Simulation summary

At the r2SCAN meta-GGA level, the (301) surface of AcAl12 in I4/mmm shows a specific surface energy of 1.0 J/m2. At the r2SCAN meta-GGA level, the (0001) face of Bi3 In1 Zr5 in P6$_{3}$/mcm shows a specific surface energy of 1.2 J/m2. According to r2SCAN meta-GGA, the (041) surface of Tm2Ni2In in Cmmm (no spin) has a specific surface energy of 1.3 J/m2. According to r2SCAN+rVV10, the (01-1) surface of WSi8As7S8 in P1 (remark: may be polar) has a specific surface energy of 0.2 J/m2. At the r2SCAN meta-GGA level, the (100) face of Al1 Fe4 Zr1 in F$\bar{4}$3m shows a specific surface energy of 2.2 J/m2. According to r2SCAN meta-GGA, the (113) surface of Ti4ZnAl11 in P4mm has a specific surface energy of 1.6 J/m2. At the r2SCAN meta-GGA level, the (100) face of Au2 Se2 Sr1 in I4$_{1}$/amd shows a specific surface energy of 0.4 J/m2. At the r2SCAN meta-GGA level, the (015) face of Hf1 Nb2 Re1 in Immm shows a specific surface energy of 2.7 J/m2. At the r2SCAN meta-GGA level, the (100) surface of Ca5Sn2As6 in Pbam shows a specific surface energy of 0.5 J/m2. At the r2SCAN meta-GGA level, the (001) face of Mg2 Sc1 in Cmcm shows a specific surface energy of 0.9 J/m2. According to r2SCAN meta-GGA, the (11-2) surface of Tb2Pd5Ge2 in C2/m has a specific surface energy of 1.2 J/m2. At the r2SCAN meta-GGA level, the (10$\bar{1}$0) face of Ba3 Mg1 O9 Ta2 in P6$_{3}$/mmc shows a specific surface energy of 1.1 J/m2. According to r2SCAN+rVV10, the (111) face of N1 Zn3 Zr3 in Fd$\bar{3}$m has a specific surface energy of 2.0 J/m2. At the r2SCAN meta-GGA level, the (201) face of Ca1 N2 Sr1 in C2/m shows a specific surface energy of 0.6 J/m2. At the r2SCAN meta-GGA level, the (101) face of Ge5 Li3 Sr2 in Ibam shows a specific surface energy of 0.6 J/m2. At the r2SCAN meta-GGA level, the (201) face of Au8 Ga1 K4 in C2/m shows a specific surface energy of 0.5 J/m2. At the r2SCAN meta-GGA level, the (110) face of Ca5 In2 Sb6 in Pbam (remark: may be polar) shows a specific surface energy of 0.6 J/m2. At the r2SCAN meta-GGA level, the (011) surface of Sc7As2Te2 in Imm2 shows a specific surface energy of 0.9 J/m2. According to r2SCAN meta-GGA, the (20$\bar{2}$1) face of Ga2 Ni3 Tm1 in P6/mmm (non-spin-polarized) has a specific surface energy of 1.7 J/m2. According to r2SCAN meta-GGA, the (100) face of Ag1 S1 Tl1 in Pnma has a specific surface energy of 0.2 J/m2. At the r2SCAN meta-GGA level, the (21-30) surface of Rh2SnBi in P-6m2 shows a specific surface energy of 1.2 J/m2. At the r2SCAN meta-GGA level, the (010) face of Ca1 Cu1 In2 in Cmcm shows a specific surface energy of 0.7 J/m2. At the r2SCAN meta-GGA level, the (130) surface of Cd2ZnS3 in Imm2 shows a specific surface energy of 0.7 J/m2. According to r2SCAN meta-GGA, the (10$\bar{1}$1) face of Cu18 Mg1 P18 Sr17 in P$\bar{3}$m1 has a specific surface energy of 1.0 J/m2. At the r2SCAN+rVV10 level, the (111) face of C6 N4 O1 in P2$_{1}$/c shows a specific surface energy of 0.2 J/m2. According to r2SCAN meta-GGA, the (10-14) surface of RaSr7Al12O24Se2 in R3m has a specific surface energy of 1.3 J/m2. At the DFT (PBEsol) level, the (10$\bar{1}$) face of Mo1 O32 Si7 Sr16 in P1 (remark: perhaps lowered by a distortion) shows a specific surface energy of 0.8 J/m2. At the r2SCAN meta-GGA level, the (013) surface of HfWRe in Imma shows a specific surface energy of 3.2 J/m2. According to r2SCAN meta-GGA, the (001) face of Cd2 S1 Se1 in I$\bar{4}$2d has a specific surface energy of 0.5 J/m2. According to r2SCAN meta-GGA, the (210) face of As3 Be2 Ge2 P1 in C2 has a specific surface energy of 1.0 J/m2. According to r2SCAN meta-GGA, the (111) face of CsCl-type ScPt has a specific surface energy of 1.5 J/m2. According to r2SCAN+rVV10, the (101) surface of beta-CsBiS2 in P21/c has a specific surface energy of 0.3 J/m2.